{"formula": "ordered Mg0.75Hg0.25Se0.5Te0.5", "sg": "R3m, #160", "xc": "r²SCAN", "electron effective mass m* [m_e]": 0.13}
{"formula": "MgZnGeO4", "sg": "Imma, #74", "xc": "rigid-ion Morse (force field)", "VRH shear modulus G [GPa]": 78.11, "isotropic Young's modulus in the Voigt–Reuss–Hill (VRH) scheme [GPa]": 203.7, "max. Γ phonon freq. (computed cell) [cm-1]": 849.0, "polycrystalline Poisson's ratio ν (Hill average)": 0.304, "aggregate compressional wave velocity VP [km s⁻¹]": 7.322, "speed of sound (shear waves, polycrystal) [km s⁻¹]": 3.886}
{"formula": "fluorite-type CoSi2", "sg": "Fm-3m", "case": "+3% biaxial strain in the (110) plane", "xc": "LDA", "computed E_gap [eV]": 0.0}
{"formula": "In3Ga2Al2As7", "sg": "R3m, #160", "xc": "M05", "computed E_gap [eV]": 1.7}
{"formula": "PtPbBiO6", "sg": "P312, #149", "case": "+2.4% biaxial strain parallel to (0001), zero out-of-plane strain", "xc": "r²SCAN", "mean NN distance [Å]": 2.069, "min. O–1NN distance [Å]": 2.000, "d_max from O to its first coordination shell [Å]": 2.170}
{"formula": "VSeCl", "sg": "C2/m", "case": "on the lattice of VSCl", "xc": "rVV10", "mean NN distance [Å]": 2.446, "average of the 3 shortest interatomic distances from the Se site [Å]": 2.433}
{"formula": "Ti3Pt2Si", "sg": "P4/mmm, #123", "xc": "LDA", "ΔHf [eV per atom]": -0.9}
{"formula": "SbNbO4", "sg": "I41/a", "xc": "LDA", "remark": "doubtful: it includes the strain energy of another functional's geometry", "ΔHf [eV per atom]": -2.4}